DFT results

Task: estimate the r2SCAN+DMFT at 300 K with a fixed double counting, paramagnetic result for MnFeAs (P6̄2m, #189) (double counting: fixed, bands: r2scan, kelvin: 300).
Answer: Eg (DMFT, paramagnetic) 0.0 eV, DMFT long-time local moment along one axis in the paramagnetic state, maximum over sites 3.41 Bohr magnetons and maximum DMFT instantaneous local moment √⟨m_z²⟩ 3.60 Bohr magnetons

Q: What does r2SCAN+DMFT at 600 K with a fixed double counting, paramagnetic give for Ti₄Ni₂As₃ (Amm2, #38)?
A: The Eg (DMFT, paramagnetic) is 0.0 eV, the DMFT mass renormalization is 1.23, the DMFT electronic specific heat coefficient per formula unit is 14.7 mJ/(mol K²), the maximum DMFT instantaneous local moment √⟨m_z²⟩ is 1.61 Bohr magnetons and the DMFT long-time local moment along one axis in the paramagnetic state, maximum over sites is 0.12 Bohr magnetons.

Task: estimate the r2SCAN+DMFT at 600 K with a fixed double counting, paramagnetic result for YFe₂Al (Pmma, #51).
Answer: Eg (DMFT, paramagnetic) 0.0 eV, maximum DMFT instantaneous local moment √⟨m_z²⟩ 2.22 Bohr magnetons and DMFT persistent local moment 1.58 Bohr magnetons

Task: estimate the r2SCAN+DMFT at 600 K with a fixed double counting, paramagnetic result for Mn₃Co₄Al (I4/mmm, #139).
Answer: Eg (DMFT, paramagnetic) 0.0 eV, maximum DMFT instantaneous local moment √⟨m_z²⟩ 3.44 Bohr magnetons and DMFT persistent local moment 3.20 Bohr magnetons

Q: What does r2SCAN+DMFT at 600 K with a fixed double counting, paramagnetic give for FeGaGe (Fddd)?
A: The Eg (DMFT, paramagnetic) is 0.0 eV, the maximum DMFT instantaneous local moment √⟨m_z²⟩ is 1.90 Bohr magnetons and the DMFT long-time local moment along one axis in the paramagnetic state, maximum over sites is 0.90 Bohr magnetons.

Q: What does r2SCAN+DMFT at 600 K with a fixed double counting, paramagnetic give for ZrTiC (Pmmn, #59) (double counting: fixed, bands: r2scan, kelvin: 600)?
A: The Eg (DMFT, paramagnetic) is 0.0 eV, the DMFT mass renormalization is 1.11, the DMFT electronic specific heat coefficient per formula unit is 1.9 mJ/(mol K²), the DMFT long-time local moment along one axis in the paramagnetic state, maximum over sites is 0.09 Bohr magnetons and the maximum DMFT instantaneous local moment √⟨m_z²⟩ is 1.55 Bohr magnetons.

Task: estimate the PBEsol+DMFT at 600 K with a fixed double counting, paramagnetic result for Mo2Co21B6 (Fm-3m).
Answer: Eg (DMFT, paramagnetic) 0.0 eV, DMFT mass renormalization 1.85, DMFT electronic specific heat coefficient per formula unit 246.1 mJ/(mol K²), maximum DMFT instantaneous local moment √⟨m_z²⟩ 1.78 Bohr magnetons and DMFT long-time local moment along one axis in the paramagnetic state, maximum over sites 0.74 Bohr magnetons

Q: What does PBEsol+DMFT at 600 K with a fixed double counting, paramagnetic give for Mn₄Fe₂Ga₃ (P3̄m1, #164)?
A: The Eg (DMFT, paramagnetic) is 0.0 eV, the maximum DMFT instantaneous local moment √⟨m_z²⟩ is 3.28 Bohr magnetons and the DMFT long-time local moment along one axis in the paramagnetic state, maximum over sites is 2.98 Bohr magnetons.